{"formula": "Pb2SnSe2Te", "sg": "P3m1, no. 156", "case": "pressurized to 1.5 GPa", "xc": "DFT (PBEsol)", "V/N [Å^3/atom]": 29.0}
{"formula": "TiSi2O6", "sg": "C222, no. 21", "case": "33% unlike-species pairs, P2 ordering", "xc": "HSE06 hybrid DFT", "theoretical E_gap [eV]": 5.21}